Simulation summary

PBEsol on HSE06 geometries run on SiO2-capped Si0.75Ge0.25(001) pseudomorphically strained to silicon, Ge vacancy (charge -1; spin moment 1 μB; 6.3 Å into the Si0.75Ge0.25 from the interface; nearest its centre are Si at 1.7 Å, Si at 2.0 Å and Ge at 2.0 Å) in a stack (remark: atoms' shifts narrowly missed their lab check; one small model of the interface; the alloy is an ordered stand-in) finished: initial-state Si 2p binding-energy shift caused by the defect (one atom 3.9 Å from the defect's centre, the 3rd highest in value of 4 sorts there) = -0.41 eV, initial-state Si 2p binding-energy shift caused by the defect (mean over 2 atoms 3.9 Å from the defect's centre, the 2nd highest in value of 4 sorts there) = -0.34 eV, initial-state Si 2p binding-energy shift caused by the defect (one atom 3.9 Å from the defect's centre, the highest in value of 4 sorts there) = -0.21 eV, initial-state Si 2p binding-energy shift caused by the defect (one atom 4.4 Å from the defect's centre) = -0.30 eV
PBEsol on HSE06 geometries run on all-amorphous Al2O3-on-SiO2 stack, interstitial O (charge 0; 0.4 Å into the amorphous SiO2 from the interface; nearest its centre are O at 0.0 Å, Si at 1.6 Å and Al at 1.7 Å) in a stack (remark: atoms' shifts narrowly missed their lab check; one small model of the interface; includes a wider rearrangement of the stack; atoms move off their sites; a lower structure may be missing) finished: initial-state Si 2p binding-energy shift caused by the defect (one atom 1.6 Å from the defect's centre) = 0.32 eV, initial-state Al 2p binding-energy shift caused by the defect (one atom 1.7 Å from the defect's centre) = 0.21 eV, initial-state O 1s binding-energy shift caused by the defect (one atom 2.4 Å from the defect's centre) = -0.33 eV, initial-state Si 2p binding-energy shift caused by the defect (one atom 2.6 Å from the defect's centre) = -0.09 eV, initial-state O 1s binding-energy shift caused by the defect (one atom 2.6 Å from the defect's centre, the lower in value of 2 sorts there) = 0.41 eV, initial-state O 1s binding-energy shift caused by the defect (one atom 2.6 Å from the defect's centre, the higher in value of 2 sorts there) = 0.76 eV
PBEsol on HSE06 geometries run on nitrided SiO2 on the 4H-SiC{0001} faces, O vacancy (charge +1; spin moment 1 μB; 5.4 Å into the amorphous SiO2 from the interface at the C face (000-1) of 4H-SiC; nearest its centre are Si at 2.4 Å, O at 2.4 Å and O at 2.4 Å) in a stack (remark: atoms' shifts narrowly missed their lab check; one small model of the interface; the carrier is trapped on other atoms nearby) finished: initial-state Si 2p binding-energy shift caused by the defect (one atom 2.4 Å from the defect's centre) = 0.14 eV, initial-state O 1s binding-energy shift caused by the defect (one atom 2.4 Å from the defect's centre, the lower in value of 2 sorts there) = 0.09 eV, initial-state O 1s binding-energy shift caused by the defect (one atom 2.4 Å from the defect's centre, the higher in value of 2 sorts there) = 0.60 eV, initial-state Si 2p binding-energy shift caused by the defect (one atom 2.5 Å from the defect's centre) = 1.38 eV, initial-state O 1s binding-energy shift caused by the defect (one atom 2.5 Å from the defect's centre, the lower in value of 2 sorts there) = 1.24 eV, initial-state O 1s binding-energy shift caused by the defect (one atom 2.5 Å from the defect's centre, the higher in value of 2 sorts there) = 1.36 eV
PBEsol on HSE06 geometries run on Si(001)–SiO2 interface, Si dangling bond (backed by three O) with added Br (charge 0; 2.9 Å into the amorphous SiO2 from the interface; nearest its centre are Br at 1.1 Å, Si at 1.1 Å and O at 2.2 Å) in a stack (remark: atoms' shifts narrowly missed their lab check; one small model of the interface) finished: initial-state Si 2p binding-energy shift caused by the defect (one atom 1.1 Å from the defect's centre) = 0.97 eV, initial-state O 1s binding-energy shift caused by the defect (mean over 2 atoms 2.2 Å from the defect's centre) = 0.26 eV, initial-state O 1s binding-energy shift caused by the defect (one atom 2.3 Å from the defect's centre) = 0.32 eV, initial-state O 1s binding-energy shift caused by the defect (mean over 2 atoms 3.5 Å from the defect's centre) = 0.01 eV, initial-state O 1s binding-energy shift caused by the defect (mean over 2 atoms 3.6 Å from the defect's centre) = -0.01 eV, initial-state Si 2p binding-energy shift caused by the defect (one atom 3.6 Å from the defect's centre) = 0.15 eV